DFT results

| formula | space group | case | method | remark | result |
|---|---|---|---|---|---|
| Ti6GaC | R-3 | - | r2SCAN meta-GGA | - | shear modulus 61 GPa; elastic modulus 158 GPa |
| Ti7MnAl24 | No. 123 | - | r2SCAN meta-GGA | - | total magnetic moment per atom 0.0 Bohr magnetons per atom |
| MgCo2O3 | Cmmm | - | HSE06 hybrid DFT | - | heat of formation -1.9 eV/atom |
| NaCa6Mn7Te14 | No. 13 | - | r2SCAN meta-GGA | - | total magnetic moment per atom 0.0 Bohr magnetons per atom |
| Y8C12N2(N2)7(CN2)12 | No. 143 | - | r2SCAN+rVV10 | - | density 2.34 g/cc; E_hull (compound itself excluded from the hull) 136 meV/atom; cohesive energy Ec 6.19 eV/atom; D(EF) 0.06 per eV per atom |
| BiNbSe4 | No. 143 | - | r2SCAN+rVV10 | - | cell volume per atom 26 Å³/atom |
| In2Ge3Sb2 | No. 6 | - | HSE06+D3 | - | computed minimum direct band gap 0.10 eV; density 5.71 g/cc |
| ZnMnO2 | No. 156 | - | HSE06 hybrid DFT | - | computed minimum direct band gap 1.71 eV; density 5.02 g/cc; E_hull (compound itself excluded from the hull) 15 meV/atom |
| PrCd3 | Fm-3m | (211) surface | DFT (PBEsol) | - | work function φ 3.5 eV |
| NiSi2O5 | No. 55 | - | r2SCAN+U | - | maximum local magnetic moment 1.71 Bohr magnetons; μ0M 0.00 T; E(lowest non-FM order) − E(FM) -4 meV per magnetic atom |
| Ti4Fe16AlSi11 | No. 139 | (301) surface, nonmagnetic calculation | r2SCAN meta-GGA | - | γ_surf 2.9 J/m^2 |
| In2GeO2 | P-421m | - | r2SCAN meta-GGA | - | density 5.76 g/cc; E_hull (compound itself excluded from the hull) 12 meV/atom; cohesive energy Ec 4.10 eV/atom |
| Zr4Ru | No. 87 | - | PBEsol+DMFT at 600 K with a fixed double counting, paramagnetic | - | PM-state E_gap (DMFT) 0.0 eV; DFT+DMFT mass enhancement factor 1.02; DMFT-calculated electronic heat capacity coefficient per f.u. 15.1 mJ/(mol K²); maximum DMFT instantaneous local moment √⟨m_z²⟩ 1.48 Bohr magnetons; largest long-time local moment (z component, paramagnetic DMFT) 0.07 Bohr magnetons |
| Ru3Pd | No. 164 | - | r2SCAN meta-GGA | - | heat of formation 0.0 eV/atom |
| ScInO3 | No. 12 | - | r2SCAN meta-GGA | - | total magnetic moment per atom 0.0 Bohr magnetons per atom |
| cristobalite-like BPO4 | - | - | r2SCAN0 | - | total magnetic moment per atom 0.0 Bohr magnetons per atom |
| CaYFe4Si4 | No. 123 | - | DFT (PBEsol) | - | density 5.26 g/cc; E_hull (compound itself excluded from the hull) 24 meV/atom; D(EF) 0.91 per eV per atom |
| La2Fe3Si4 | No. 63 | - | r2SCAN meta-GGA | - | computed energy gap 0.0 eV |
| Cs3K2Al3TiF18 | No. 8 | - | r2SCAN meta-GGA | - | cell volume per atom 19 Å³/atom |
| YSc2Fe4Ni2Si6 | No. 139 | - | r2SCAN meta-GGA | - | shear modulus 71 GPa; elastic modulus 181 GPa |
| Cr6Co3NiSi2C2 | Pmm2 | - | r2SCAN meta-GGA | - | cell volume per atom 11 Å³/atom |
| TlYbZnCl7 | No. 2 | - | r2SCAN meta-GGA | - | density 4.23 g/cc; E_hull (compound itself excluded from the hull) 35 meV/atom; cohesive energy Ec 3.08 eV/atom; D(EF) 0.42 per eV per atom |
| CsKNaSb | No. 164 | - | HSEsol | - | total magnetic moment per atom 0.0 Bohr magnetons per atom |
| Ba5CuC2O2 | No. 10 | - | r2SCAN meta-GGA | the magnetic order is undecided | total magnetic moment per atom 0.1 Bohr magnetons per atom |
| NbFe2 | No. 227 | (211) surface | r2SCAN+rVV10 | - | γ_surf 3.1 J/m^2 |
| Al2SiSe | No. 122 | - | diffusion Monte Carlo on cohesion (with LDA's fixed nodes) | - | E_coh (DMC) 3.95 eV/atom |
| Cu2GaGe | No. 11 | - | r2SCAN meta-GGA | - | heat of formation 0.0 eV/atom |
| SrSn2 | R-3m | - | r2SCAN+rVV10 | - | cell volume per atom 34 Å³/atom |
| Sc2Pd3PtGa2 | No. 26 | (110) surface | r2SCAN meta-GGA | - | γ_surf 1.5 J/m^2 |
| Ni2FeAlV2O8 | No. 12 | - | r2SCAN+U | - | shear modulus 73 GPa; elastic modulus 196 GPa |
| GeTeSe | No. 14 | - | r2SCAN+rVV10 | - | heat of formation -0.1 eV/atom |
| MgSO4·5H2O | P-1 | (111) surface | r2SCAN+rVV10 | - | γ_surf 0.3 J/m^2 |